transition-state theory on r²SCAN+rVV10 gives the reaction Hf(NO3)4 → HfN4O12* (with its ring open) at a full inhibitor layer of aniline (bound by aniline → C6H6N* + ½ H2; 2.0 per nm²) on bare (110) face of tungsten (in-plane cell area 1.48 nm², pressure of the gas 10 Pa) (remark: not checked against measurements; from a constrained structure, not a true saddle; other bonds change too; with estimated vibrations) a log10 of the reverse rate constant in s⁻¹ (250 °C) of -48.9.
transition-state theory on ωB97M-V//r²SCAN+rVV10 predicts that the reaction PH3 → PH2* + H* (with the H going to the surface's O) on amorphous Al2O3 with 7.2 OH per nm² (1.11 nm² cell, gas at 10 Pa) (remark: r2SCAN+rVV10 missed its lab check on sticking probabilities; one patch of a glass that a learned potential made; other bonds change too; the slab has a lower form) has a log10 of the reverse rate constant in s⁻¹ (250 °C) of 5.1.
transition-state theory on r²SCAN+rVV10 gives the reaction Mo(PhEt)2 → C16H19Mo* + H* (by C-H scission; Mo(PhEt)2 = bis(ethylbenzene)molybdenum) at a full inhibitor layer of aniline (bound by aniline → C6H6N* + ½ H2; 2.6 per nm²) on bare (110) face of molybdenum (in-plane cell area 1.54 nm², pressure of the gas 10 Pa) (remark: not checked against measurements; a spectator ligand has slipped on or left its metal; an unconfirmed saddle; other bonds change too; the inhibitors move aside, over an unknown barrier; with estimated vibrations) a log10 of the reverse rate constant in s⁻¹ (250 °C) of -4.6.
transition-state theory on r²SCAN+rVV10 predicts that the reaction [C4H9S]* + Ru(tmm)(CO)3 → [C4H9S]Ru(tmm)(CO)2* + CO (Ru(tmm)(CO)3 = tricarbonyl(trimethylenemethane)ruthenium) at a full inhibitor layer of butanethiol (bound by BuSH → C4H9S* + H*; 5.1 per nm²), less one molecule per cell, on clean C54-TiSi<sub>2</sub>(001) (in-plane cell area 1.57 nm², pressure of the gas 10 Pa) (remark: not checked against measurements; a higher saddle may lie on the way; an unconfirmed saddle; other bonds change too; the slab has a lower form; with estimated vibrations) has a log10 of the reverse rate constant in s⁻¹ (250 °C) of 11.0.